1. Si (space group Fd-3m, cubic), tantalum impurity on silicon site at an intrinsic (vacancy-type) Frank partial dislocation, Burgers vector 1/3⟨111⟩, line along ⟨110⟩, fault plane (111), core structure: 5/7 ring, with every atom fourfold, one defect per 15.4 Å of line: DFT-r2SCAN distance from Ta to its nearest atom (at the core, charge 0) 2.46 Å, Löwdin charge of Ta (at the core, charge 0) 0.47 e, Hirshfeld moment of Ta (at the core, charge 0) 0.59 μB, distance of its best site from the core's centre (charge 0) 1.5 Å, excess Voronoi volume of its best site in the clean core (charge 0) 5.8 %